First-principles data

Within PET-OMat-S (machine-learned potential), Sc4Mo4Sn3Ge (I4mm) is found to have an average volume per atom of 19.9 Å3/atom.
BeAg2I2Br2 (Fmm2) was studied in GFN1-xTB (tight binding), where its bulk elastic modulus equals 15 GPa.